Calculated properties

Formula & Symmetry & System & Functional & Result \\
\hline
Cd2SiO4 & Pnma & gap: HSE06, wavelength: 420, thickness: 500 & r2SCAN & calculated E$_{P}$ at the smallest direct gap 0.00 eV \\
BiScSe$_{3}$ & #62 & gap: HSE06, wavelength: 589, thickness: 500 & r2SCAN+rVV10 & calculated E$_{P}$ at the smallest direct gap 0.14 eV \\
Lu4Al2O9 & P21/c & gap: HSE06, wavelength: 589, thickness: 500 & r2SCAN & calculated E$_{P}$ at the smallest direct gap 3.27 eV \\
MgHg2CdTe4 & I-42m & - & r2SCAN+rVV10 & calculated E$_{P}$ at the smallest direct gap 7.02 eV \\
Na$_{5}$GdMo$_{4}$O$_{16}$ & #88 & - & r2SCAN+U & calculated E$_{P}$ at the smallest direct gap 0.00 eV; calculated energy of the absorption threshold above the fundamental gap 0.12 eV; birefringence value (Δn) at λ = 589 nm 0.006; real refractive index (589 nm) 2.05 \\
murdochite-type Ni6MnO8 & Fm-3m & - & r2SCAN+U & calculated E$_{P}$ at the smallest direct gap 0.57 eV; calculated energy of the absorption threshold above the fundamental gap 0.39 eV; birefringence value (Δn) at λ = 589 nm 0.017; real refractive index (589 nm) 2.51 \\
ScSbTe$_{3}$ & #62 & - & r2SCAN & calculated E$_{P}$ at the smallest direct gap 0.32 eV \\
HgZn2S3 & Cc & - & r2SCAN & calculated E$_{P}$ at the smallest direct gap 5.53 eV \\